Co₇Al (space group Fm-3m), neutral B in an interstitial position (Bᵢ), 32-atom host supercell, Al-rich regime
functional: DFT-PBEsol
formation enthalpy: 0.47 eV

HfZrW₂C₄ (space group C2/m), neutral vacant Hf site (Va_Hf), 32 atoms/cell
functional: DFT-r2SCAN
mean outward relaxation of the nearest neighbours around the defect: 0.017 angstrom
largest displacement magnitude among host-lattice atoms: 0.222 angstrom

La₃NPSb (010) (space group P2₁/m), 12.9 Å slab
functional: DFT-HSE06
theoretical E_gap: 0.80 eV

UPt (001) (space group Cmcm), 6.0 Å slab
functional: DFT (LDA)
theoretical E_gap: 0.00 eV
measured: bulk UPt (phase not stated): band gap 0 eV (a metal, no gap)